Calculated properties

Compound, Space group, System, Theory, Remark, Surface energy [J/m²], lab value
magnesia, Fm-3m, "(001)-oriented surface, 8.5 Å slab", revPBE, doubtful: it includes the strain energy of another functional's geometry, 0.72, "surface energy = 1.2 J/m² ((001) face, extrapolated to 0 K)"
hcp Au, P63/mmc, "(0001) surface, 12.2 Å film", PET-MAD-S 1.6 (machine-learned potential), -, 0.73, "Au (Fm-3m): mean surface energy = 1.41 J/m² (at melting point, in vacuum, zero creep)"